{"compound": "NaErO2", "space_group": "C2/c", "system": "sodium vacancy (V_Na), Wyckoff 4e, fractional coordinates (0, 0.06, 0.25), defect formation energy minimized over allowed chemical potentials", "method": "r²SCAN with HSE06 band edges", "remark": "further charges may be stable", "E_form (EF at midgap) [eV]": 0.31}